DFT results

formula, system, method, remark, +1/0 trap level above the valence band edge of 4H-SiC [eV], 0/-1 trap level above the valence band edge of 4H-SiC [eV]
V_C near the polar-face nitrided SiO2–4H-SiC interface, "3.2 Å into the 4H-SiC from interface 2, the C face, (000-1), of 4H-SiC against nitrided SiO2, at a site bonded to 4 Si", HISS, one site in one model; includes a wider rearrangement of the stack; the carrier is trapped on other atoms nearby; involves a charge that breaks a bond of the interface's own; the same calculation in HSE06 missed its lab check, 1.67, 2.82